DFT results

At the rev-vdW-DF2 level, TlGaCl₆ (No. 5) shows a median energy of the optical transitions of 7.258 eV.
According to HSE06+BSE, cubic perovskite GeTiO₃ has a median energy of the optical transitions of 4.915 eV.
According to MVS, CO₂ (No. 136) (under an applied pressure of 2 GPa) has a median energy of the optical transitions of 10.55 eV.
According to r2SCAN+rVV10, Ba₂Li₂STeF₂ (No. 99) has a median energy of the optical transitions of 6.567 eV.
At the SCAN level, tetragonal BaTiO3 (P4mm) shows a median energy of the optical transitions of 7.023 eV.
At the DFT-PBEsol level, HfZr₃O₈ (No. 121) (+1.5% (100) biaxial strain) shows a median energy of the optical transitions of 8.032 eV, an energy relative to the unstrained cell of 5.771 meV/atom and a mean in-plane stress, positive in tension of 5.758 GPa.
According to DFT-r2SCAN, BaCaAl₄Se₄Te₄ (No. 21) has a median energy of the optical transitions of 5.516 eV.
According to TASK, Ca2AuO2I (R-3m) has a median energy of the optical transitions of 8.465 eV.
According to DFT-HSE06, Y₂Sc₂InN₅ (No. 12) has a median energy of the optical transitions of 6.386 eV.
According to WC, Cd2MgSSe2 (P-3m1) has a median energy of the optical transitions of 4.279 eV.
At the DFT-HSE06 level, Sc2AlNbO7 (C2/m) (C2/m order with 100% unlike pairs) shows a median energy of the optical transitions of 9.777 eV.
According to DFT-r2SCAN, Pb₄CdTe₅ (No. 139) has a median energy of the optical transitions of 2.287 eV.
According to SCAN, HfZrMo₄O₁₆ (No. 5) has a median energy of the optical transitions of 6.927 eV.
At the r2SCAN+rVV10 level, InB₃N₂P₂ (No. 25) (+1.5% (010) biaxial strain) shows a median energy of the optical transitions of 2.323 eV, an energy relative to the unstrained cell of 10.90 meV/atom and a mean in-plane stress, positive in tension of 8.186 GPa.
According to HSE06+BSE, Al₄CO₄ (No. 36) (+1% strain along [100], no Poisson relaxation) has a median energy of the optical transitions of 8.446 eV.
At the Hartree-Fock level, CaNbVO₆ (No. 8) (+1.5% [010]/[100] shear strain) shows a median energy of the optical transitions of 17.75 eV.